Calculated properties

* Br6 Li2 Rb1 Sb1 in No. 148, (0001) plane strained biaxially by +0.8%: HSE lowest zone-centre optic mode frequency (negative when imaginary) 37.04 1/cm
* Au1 In1 Sn2 in No. 99: HSE V/N 23.9 Å^3/atom
* Hf1 Mg1 Pt1 Zn1 in No. 216, (001) plane strained biaxially by -1.5%: r²SCAN electronic density of states near the Fermi level (within about 0.2 eV) 0.412 states/eV per atom, average vF 4.469 10⁵ m/s, energy relative to the unstrained structure 2.182 meV per atom, ⟨σ∥⟩ (tension positive) -1.543 GPa
* P2 S1 Te2 in No. 166: HSE06+D3(BJ) single-crystal elastic constant C33 65.11 GPa, single-crystal elastic constant C44 30.40 GPa, VRH Poisson's ratio 0.194, polycrystalline longitudinal sound velocity 4.436 km/s, vt (polycrystal) 2.732 km/s, Debye characteristic temperature from elastic data 323.6 K
* Cd3 Mg2 S4 Se1 in No. 160: MACE-MPA-0 (machine-learned potential) G_Hill 15.09 GPa, aggregate Young's modulus Y (VRH) 41.12 GPa, single-crystal elastic constant C11 76.68 GPa, single-crystal elastic constant C12 39.70 GPa, single-crystal elastic constant C13 33.56 GPa, single-crystal elastic constant C33 83.09 GPa
* Bi3 Ge2 Mg2 P1 in No. 5, [001], [010] shear strain component = +6.75%: AM05 energy relative to the unstrained structure 4.055 meV per atom, τ 0.797 GPa
* As1 Au1 K1 Rb1 in No. 11, in the unit cell of RbKAgAs: r²SCAN theoretical direct gap Eg,dir 1.272 eV
* Nb2CrMn in Fm-3m: LDA V/N 13.8 Å^3/atom
* Mg5 S3 Se2 in No. 119: r²SCAN static dielectric constant κ 6.5
* Ga2 In2 Se3 Te1 in No. 8: r2SCAN+D3(BJ) lowest zone-centre optic mode frequency (negative when imaginary) 44.18 1/cm
* Cs2 Mg2 O7 Si2 in No. 162: GGA-PBEsol V/N 12.8 Å^3/atom
* Ag1 Au2 Ba1 Zn2 in No. 12: GGA-PBEsol electronic density of states near the Fermi level (within about 0.4 eV) 0.362 states/eV per atom, max. Γ phonon freq. (computed cell) 178.8 1/cm